Calculated properties

1. NiMnP (space group P-62m): DFT-PBEsol average DOS within approximately ±0.4 eV of the Fermi level 0.643 states/eV per atom, spin polarization near the Fermi level -48.44 %, largest atomic spin magnetic moment 2.174 Bohr magnetons
2. AuBe5-type Cu5Zr, Hf incorporated on the Zr sublattice (Hf(Zr)), 1/4 substitution: DFT-PBEsol average DOS within approximately ±0.4 eV of the Fermi level 0.456 states/eV per atom
3. dizirconium silicide (space group I4/mcm), Ta incorporated on the Zr sublattice (Ta(Zr)), dopant: Ta, 25%: DFT-PBEsol average DOS within approximately ±0.4 eV of the Fermi level 0.459 states/eV per atom
4. ordered Zr0.5Ti0.5N (space group P-6m2): WC average DOS within approximately ±0.4 eV of the Fermi level 0.313 states/eV per atom
5. Al3Co3NbTi (space group R-3m), Ni incorporated on the Co sublattice (Ni(Co)), 1/12 substitution: DFT-PBEsol average DOS within approximately ±0.4 eV of the Fermi level 0.738 states/eV per atom, spin polarization near the Fermi level -0.36 %, largest atomic spin magnetic moment 0.189 Bohr magnetons
6. Si5C3Ge2 (space group Cm): DFT (r2SCAN) average DOS within approximately ±0.4 eV of the Fermi level 0.152 states/eV per atom
7. Co2FeAl (space group Fm-3m), neutral Fe-on-Al antisite, 32-atom cell: DFT-PBEsol average DOS within approximately ±0.4 eV of the Fermi level 0.471 states/eV per atom, M_tot per cell 44.05 Bohr magnetons, largest atomic spin magnetic moment 2.741 Bohr magnetons
8. CuZrSi2 (space group P4/nmm), Ge incorporated on the Si sublattice (Ge(Si)) (4-fold site), -1% biaxial strain in the (001) plane (indexed on the ordered cell), 1 in 16: DFT (r2SCAN) average DOS within approximately ±0.4 eV of the Fermi level 0.319 states/eV per atom
9. bcc potassium: DFT (r2SCAN) average DOS within approximately ±0.4 eV of the Fermi level 0.743 states/eV per atom
10. rhodium dioxide (space group P42/mnm): DFT (r2SCAN) average DOS within approximately ±0.4 eV of the Fermi level 0.566 states/eV per atom
11. PtPdGe (space group Cm): DFT (LDA) average DOS within approximately ±0.4 eV of the Fermi level 0.212 states/eV per atom
12. Ti2IrPtSi4 (space group Pm), under +1.5% of biaxial strain in the (100) plane (on the ordered crystal's own axes): PW91 average DOS within approximately ±0.4 eV of the Fermi level 0.478 states/eV per atom
13. Al9NbTaTi (space group Fmm2), In incorporated on the Al sublattice (In(Al)) (next to 8 Al, 2 Ta and 2 Ti), dopant: In, 3.7%: DFT-PBE average DOS within approximately ±0.4 eV of the Fermi level 0.280 states/eV per atom
14. L12 yttrium trialuminide: DFT (r2SCAN) average DOS within approximately ±0.4 eV of the Fermi level 0.287 states/eV per atom
15. TiNbRu4Al2 (space group R-3m), neutral Ru-on-Al antisite, 32-atom cell: DFT-PBEsol average DOS within approximately ±0.4 eV of the Fermi level 0.417 states/eV per atom
16. AlBNAs (space group P1): DFT-PBEsol average DOS within approximately ±0.4 eV of the Fermi level 0.183 states/eV per atom
17. Ga3AsSb2 (space group P3m1): DFT-PBE (remark: doubtful) average DOS within approximately ±0.4 eV of the Fermi level 0.054 states/eV per atom
18. Sn5Ba (space group P6/mmm), Sr incorporated on the Ba sublattice (Sr(Ba)), dopant: Sr, 25%: optB88-vdW (remark: doubtful) average DOS within approximately ±0.4 eV of the Fermi level 0.492 states/eV per atom
19. Zn5Ca (space group P6/mmm): DFT-PBE (remark: doubtful) average DOS within approximately ±0.4 eV of the Fermi level 0.352 states/eV per atom
20. BaPd2As2 (space group P4/mmm), K substituting for Ba, 16.7% K: DFT-PBEsol average DOS within approximately ±0.4 eV of the Fermi level 0.546 states/eV per atom
21. TaWCN (space group Pmm2), Si substituting for C (next to 2 Ta and 4 W), 25% Si: r2SCAN+rVV10 average DOS within approximately ±0.4 eV of the Fermi level 0.135 states/eV per atom
22. Hf2TiC3 (space group I4/mmm): optB86b-vdW average DOS within approximately ±0.4 eV of the Fermi level 0.152 states/eV per atom
23. C15 V2Zr, neutral H in an interstitial position (H(i)), 24-atom supercell: DFT (r2SCAN) (remark: doubtful) average DOS within approximately ±0.4 eV of the Fermi level 1.622 states/eV per atom
24. Pb3HgNa4Li8 (space group Pm-3m): AM05 average DOS within approximately ±0.4 eV of the Fermi level 0.355 states/eV per atom
25. Al3Ag (space group Cmmm): DFT-PBEsol average DOS within approximately ±0.4 eV of the Fermi level 0.339 states/eV per atom
26. GeSSe (space group P3m1): rev-vdW-DF2 average DOS within approximately ±0.4 eV of the Fermi level 0.235 states/eV per atom
27. PtCo3Ni4 (space group P4/mmm): WC average DOS within approximately ±0.4 eV of the Fermi level 1.240 states/eV per atom, spin polarization near the Fermi level -61.50 %, largest atomic spin magnetic moment 1.760 Bohr magnetons
28. Re3As2S3 (space group P-62m): DFT-PBE average DOS within approximately ±0.4 eV of the Fermi level 0.631 states/eV per atom
29. ordered Hf0.4Ti0.6N (space group I4/mmm), S incorporated on the N sublattice (S(N)) (next to 1 Hf and 5 Ti), 1/25 substitution: DFT (r2SCAN) average DOS within approximately ±0.4 eV of the Fermi level 0.381 states/eV per atom
30. Mo2W3Ta2 (space group Fmm2), Nb incorporated on the W sublattice (Nb(W)) (next to 4 Mo and 4 W), dopant: Nb, 16.7%: DFT-PBEsol average DOS within approximately ±0.4 eV of the Fermi level 0.559 states/eV per atom
31. AlIr3 (space group Pm-3m), neutral Al vacancy (V(Al)), 32-atom supercell: TPSS average DOS within approximately ±0.4 eV of the Fermi level 0.938 states/eV per atom
32. ordered PtPdGe0.5Si1.5 (space group Pm): DFT-PBEsol average DOS within approximately ±0.4 eV of the Fermi level 0.269 states/eV per atom